Calculated properties

formula; symmetry; functional; result
body-centered tetragonal In; -; optB88-vdW; "density of states within about 0.2 eV of the Fermi level 0.471 states/eV per atom; mean Fermi velocity 13.77 10⁵ m/s"
Hf3N4Zr; Cm, monoclinic; optB88-vdW; density of states within about 0.4 eV of the Fermi level 0.255 states/eV per atom